First-principles data

Calculations on monoclinic PtAg2Sn4 (C2/m, no. 12) with DFT (PBEsol) yield a formation energy per atom of -0.21 eV atom⁻¹.
Calculations on Zn2InP2 (I4/mmm) with PET-OMAD-S (machine-learned potential) yield a formation energy per atom of 0.02 eV atom⁻¹.
With PET-OMat-S (machine-learned potential), we obtain for tetragonal NbTi3P2 (I4mm, no. 107) a formation energy per atom of -0.99 eV atom⁻¹.
With HSE06 hybrid DFT, we obtain for V4AuAlGe2 (P-6m2) a formation energy per atom of 0.00 eV atom⁻¹.
Calculations on hexagonal Zn4GaAlO7 (P6_3/mmc, no. 194) with DFT (PBEsol) yield a formation energy per atom of -1.87 eV atom⁻¹.
With r2SCAN meta-GGA, we obtain for tetragonal SrAl2SnO6 (P4/mmm, no. 123) a formation energy per atom of -2.54 eV atom⁻¹.
With RPA@r2SCAN, we obtain for tetragonal LiCaBN2 (I-4m2, no. 119) a formation energy per atom of -1.02 eV atom⁻¹.
With SCAN, we obtain for orthorhombic Ta2MoGe2Si4 (C222, no. 21) (remark: doubtful: it includes the strain energy of another functional's geometry) a formation energy per atom of -0.31 eV atom⁻¹.
With r2SCAN-L, we obtain for cubic Au2PdAg (Fm-3m, no. 225) a formation energy per atom of -0.09 eV atom⁻¹.
Calculations on trigonal LaBiAl2O6 (P-3m1, no. 164) with r2SCAN meta-GGA (remark: doubtful: it includes the strain energy of another functional's geometry) yield a formation energy per atom of -2.74 eV atom⁻¹.
With OFR2, we obtain for monoclinic Sr2HfH8 (C2/m, no. 12) (remark: doubtful: it includes the strain energy of another functional's geometry) a formation energy per atom of -0.29 eV atom⁻¹.
With DFT (PBEsol), we obtain for tetragonal La2PdZnP2O2 (P-4m2, no. 115) a formation energy per atom of -1.93 eV atom⁻¹.
With r2SCAN meta-GGA, we obtain for monoclinic Fe2Pd6CuAg (Cm, no. 8) a formation energy per atom of -0.10 eV atom⁻¹.
Calculations on ZrCr6Ge6 (P6/mmm) with SOGGA yield a formation energy per atom of -0.31 eV atom⁻¹.
With MS1, we obtain for orthorhombic MgIr2O6 (Cmmm, no. 65) (remark: doubtful: it includes the strain energy of another functional's geometry) a formation energy per atom of -1.17 eV atom⁻¹.
With DFT (PBEsol), we obtain for monoclinic Ru2Pt2PdMn2Ni (C2/m, no. 12) a formation energy per atom of -0.02 eV atom⁻¹.
Calculations on Ce2N2Cl5 (Cmmm) with SevenNet-0 (machine-learned potential) yield a formation energy per atom of -1.20 eV atom⁻¹.
With DFT (PBEsol), we obtain for tetragonal Sr2Ir4CuSb3 (P-4m2, no. 115) a formation energy per atom of -0.38 eV atom⁻¹.
Calculations on monoclinic AgAuS2 (C2/m, no. 12) with HSE06+D3(BJ) (remark: doubtful: it includes the strain energy of another functional's geometry) yield a formation energy per atom of -0.09 eV atom⁻¹.
With LAK, we obtain for Ba2SrRhSe6 (Fm-3m) (remark: doubtful: it includes the strain energy of another functional's geometry) a formation energy per atom of -1.13 eV atom⁻¹.
Calculations on SrAu2 (P6/mmm) with LAK yield a formation energy per atom of -0.86 eV atom⁻¹.
Calculations on trigonal ordered Hg0.375Zn0.625S0.75Se0.25 (P3m1, no. 156) with DFT-LDA (remark: doubtful: it includes the strain energy of another functional's geometry) yield a formation energy per atom of -0.57 eV atom⁻¹.
With r2SCAN meta-GGA, we obtain for Pd7Li3 (C2/m) (remark: doubtful: it includes the strain energy of another functional's geometry) a formation energy per atom of -0.27 eV atom⁻¹.
With PET-OMat-S (machine-learned potential), we obtain for trigonal Au2SnBi (P3m1, no. 156) a formation energy per atom of -0.11 eV atom⁻¹.